the reaction Ru(EtCp)(dmpd)* → Ru(EtCp)* + dmpd* on Ru(0001) precovered with 5.0 H per nm², 1.59 nm² cell, dmpd: 2,4-dimethylpentadienyl; rev-vdW-DF2 (remark: the search may have missed a lower arrangement of the layer; DFT didn't follow the whole path); length of the breaking Ru-C bond in the transition state 2.16 angstrom; abs(ν_imag) at the TS, rigid slab 146 1/cm; Bader charge on the adsorbate in the transition state (net) 0.10 e; change in forward activation energy on including zero-point energy -0.10 eV